r2SCAN+rVV10 predicts that a neutral Zr vacancy in GaZrSe (P4/nmm) has a vacancy-induced change in total magnetic moment of 0.00 Bohr magnetons.
DFT-r2SCAN predicts that a monoclinic Mg4Cu8Ge4PTe15(210) slab (Cm, no. 8) has a specific surface energy of 0.41 J m-2.
the study of a defect in HSE06 (with r2SCAN+rVV10's lattice and size correction) gives vanadium at the indium position in monoclinic In2GeSe4 (C2/m, no. 12) a HSE06 acceptor ionisation energy of the defect, measured from the top of the valence band of 0.06 eV and a distance of the deepest charge transition level from the closer band edge, calculated with HSE06 of 0.06 eV.
r2SCAN+D4 predicts that monoclinic WNbS4 (Pm, no. 6) has an energy barrier for interlayer sliding of 1.62 meV/Å^2 and a sliding energy barrier (higher value if there are two interlayer gaps) of 1.62 meV/Å^2.